Within PET-MAD-S 1.6 (machine-learned potential), Zn4SSe3 [Cm] is found to have a V/N of 22.0 Å³ per atom.